Calculations on the reaction O-InEt2* + NH3 → O-InEt(NH2)* + C2H6 (co-reactant's ligand exchange; following O-H* + InEt3 → O-InEt2* + C2H6; the grafted In is bonded to one O and one OH of the surface) on α-cristobalite SiO2(101) with 4.9 single silanols per nm² (1.63 nm² cell) with transition-state theory on r2SCAN+rVV10 (remark: this method missed its lab check on barriers; a lower path may exist) yield a log10(k_f/s⁻¹) at 300 °C starting from the adsorbed pre-reaction complex of 4.5 and a log10(k_f/s⁻¹) at 400 °C starting from the adsorbed pre-reaction complex of 5.8.